r2SCAN predicts that N-site S in hexagonal tricobalt nitride (sublattice concentration 1/6) has a density of states N(E) averaged over approximately EF ± 0.4 eV of 0.873 states/eV per atom, a degree of spin polarisation around EF of -57.35 %, a M_tot per cell of 21.7 μ_B and a maximum atom-resolved spin moment of 1.365 μ_B.